When atomic O adsorbed on Mo(110) precovered with 1.1 PhMe per nm² (1.75 nm² cell) is calculated with optB88-vdW//rev-vdW-DF2 (remark: the same calculation in rev-vdW-DF2 missed its lab check on clean surfaces; the clean surface's cell may differ in width), the ΔE_ads relative to the clean surface (positive = weaker adsorption) is 0.00 eV. We ran r²SCAN+rVV10//rev-vdW-DF2 on Ru(Me-amd)2(CO)2 adsorbed on Ru(10-15) precovered with 5.9 Al per nm² (1.69 nm² cell, Me-amd: N,N'-dimethylacetamidinate) (remark: the same calculation in rev-vdW-DF2 missed its lab check on clean surfaces; an adsorbed state may be short-lived; the clean surface was searched harder than the layer; it binds differently on the clean surface) and found that its ΔE_ads relative to the clean surface (positive = weaker adsorption) is 1.72 eV.